Calculated properties

[HSE06 ΔSCF on r2SCAN+rVV10 geometries] a-HfO2 (6.7 OH/nm²), surface Hf atom (bonded to 6 O, and to Cl of the adsorbate; 1.4 Å below the adsorbate-free surface's top heavy atom) beside reacted HCl (split into Cl (on Hf) and H (on O)), θ = 0.84 nm⁻² (remark: its lab check passed, but had no case like this; one small patch, and a learned potential made the glass; its calibration, in a metal, may not carry over; other products may be lower; less sure for a transition metal in a compound): Hf 4f7/2 core ionization energy (relative to the vacuum level of the surface with no adsorbate, calibrated using one experimental peak) = 21.56 eV